Compound & Symmetry & System & Method & Theoretical band gap E$_{g}$ [eV] \\
\hline
Cu1 In2 P1 Se2(100) surface & I$\bar{4}$m2 & 8.2-Å-thick slab & HSE12 & 1.15 \\
Y2Co2Ga & Cmmm & (100) surface, 5.6 Å film & HSE & 0.00 \\
Ba1 O7 Sn2 Zr1 & C2 & - & DD-RSH-CAM & 5.56 \\
Nb2 Ta8 Zr1(001) surface & C2/m & 7.1-Å-thick slab & HSE & 0.00 \\